ωB97M-V/SMD//B3LYP-D4 run on MoO2(OH)-OMoO2OH cluster model of MoO3 at the second transition state of molybdenum–oxygen bond scission by HF2⁻ in aqueous medium, 4 further explicit waters, etchant at 1 mol/L, a path on which the metal first binds the new group; at this point: Mo-F forms and H transfer finished: Wiberg bond index of the Mo–O bond to the leaving group = 0.76, IAO charge on the central Mo atom = 1.94 e, IAO atomic charge on the departing O atom = -0.83 e
ωB97M-V/SMD//B3LYP-D4 run on reaction intermediate for cleavage of the Mo–O bond in MoO2(OH)-OMoO2OH (MoO3 cluster model) by HBr in aqueous solution, 3 further explicit waters, etchant at 1 mol/L, its parts already together, a path on which the metal first binds the new group; at this point: with the bond whole and a new group other than water on the metal finished: Wiberg bond index of the Mo–O bond to the leaving group = 0.64